DFT results

a freestanding (101)-oriented monoclinic Hf0.5Zr0.5O2 (P21/c) thin film with a thickness of 8 cation layers (Hf/Zr alternating plane by plane, after adsorption of 3 H2O per side per 41 Å² cell) was studied in r²SCAN+rVV10 (remark: not checked against measurements), where its expansion (+) or contraction (−) of the 1–2 cation layer spacing relative to bulk (numbering starts at the outermost layer, both faces averaged) equals -4.9 %, its expansion (+) or contraction (−) of the 2–3 cation layer spacing relative to bulk (numbering starts at the outermost layer, both faces averaged) equals 3.1 %, its expansion (+) or contraction (−) of the 3–4 cation layer spacing relative to bulk (numbering starts at the outermost layer, both faces averaged) equals -0.3 % and its expansion (+) or contraction (−) of the 4–5 cation layer spacing relative to bulk (numbering starts at the outermost layer, both faces averaged) equals 1.4 %.